InGaZnO<sub>4</sub> (amorphous, bare surface), surface Zn atom (bonded to 3 O, and to O of the adsorbate; 1.6 Å below the adsorbate-free surface's top heavy atom) beside intact adsorbed hexafluoroacetylacetone (enol), adsorbed at a surface density of 0.86 × 10¹⁴ per cm² by PBEsol ΔSCF on r2SCAN+rVV10 geometries (remark: its lab check passed, but had no case like this; one small patch, and a learned potential made the glass; at best metastable, as a reacted form is lower; a bond of the surface opens) => core-level Zn 2p3/2 binding-energy shift (relative to the substrate's own line) 0.17 eV
hydroxylated wurtzite ZnO(0001) (5.6 bridging OH/nm²), surface Zn atom (bonded to 3 O, and to C of the adsorbate; 1.1 Å below the adsorbate-free surface's top heavy atom) beside reacted GaMe3 (split into C2H6Ga (on O) and CH3 (on Zn)), adsorbed at a surface density of 0.92 × 10¹⁴ per cm² by r2SCAN ΔSCF on r2SCAN+rVV10 geometries (remark: its lab check passed, but had no case like this; the slab has an unscreened polarization field; the slab's own field lowers the top's lines by roughly 0.2 eV against the substrate's; other products may be lower) => core-level Zn 2p3/2 binding-energy shift (relative to the substrate's own line) -0.29 eV, initial-state part of the Zn 2p3/2 shift (relative to the substrate's own line) -0.07 eV